Calculations on ZrAlFe4 in Pmma (2 + 2 superlattice) with DFT (PBEsol) yield a formation energy from the elements of -0.3 eV per atom.

With SevenNet-0 (machine-learned potential), we obtain for BaSrNbTiO6 in P4mm (1 + 1 superlattice) a mean atomic volume of 13 A^3/atom.